According to rev-vdW-DF2, Rh in place of one N atom 2.1 Å below the TiN(100) surface has a vertical offset of Rh above the highest atoms of the clean substrate of -1.37 angstrom, an off-site displacement of Rh of 0.77 angstrom, a distance between Rh and the closest Ti atom of 2.17 angstrom, a net charge on rhodium (Bader partitioning) of -1.08 e and a maximal displacement magnitude among host atoms of 0.97 angstrom.